DFT results

HISS gives a C interstitial defect (C_i) in monoclinic HfO2 (#14) (spin state with total moment 1 μB for defect charge -1 and 0 μB for defect charge -2, metastable form of the defect at charge -1) (remark: one charge is never the lowest (negative U); such values missed their lab check) a Franck–Condon relaxation energy in charge state -1 after a vertical transition from charge state -2 of 1.22 eV, a S (q = -1, from the q = -2 geometry) of 36, a 1D effective phonon energy ħΩ, charge -1, -1/-2 CCD of 28 meV, a Franck–Condon relaxation energy in charge state -2 after a vertical transition from charge state -1 of 1.25 eV, a S (q = -2, from the q = -1 geometry) of 32 and a 1D effective phonon energy ħΩ, charge -2, -1/-2 CCD of 34 meV.
HISS gives interstitial Fe in alpha-quartz SiO2 (P3221) (net spin 3 μB at charge +1 and 4 μB at charge 0, in a metastable form at charge 0) (remark: from an extrapolated curve; such values missed their lab check) a Franck–Condon relaxation energy in charge state 0 after a vertical transition from charge state +1 of 2.47 eV and a S (q = 0, from the q = +1 geometry) of 73.
DD-r²SCAN predicts that a Ru interstitial defect (Ru_i) in α-GaN (spin state with total moment 1 μB for defect charge +1 and 0 μB for defect charge 0, metastable form of the defect at charge 0) (remark: one charge is never the lowest (negative U); from an extrapolated curve; such values missed their lab check) has a Franck–Condon relaxation energy in charge state 0 after a vertical transition from charge state +1 of 1.31 eV and a S (q = 0, from the q = +1 geometry) of 66.